Simulation summary

crystal, symmetry, theory, Bader volume averaged over Mg sites [Å3], Bader volume averaged over Pd sites [Å3], Bader volume averaged over Cu sites [Å3]
cubic MgPd₂Cu, No. 225, r2SCAN, 5.2, 19.6, 12.4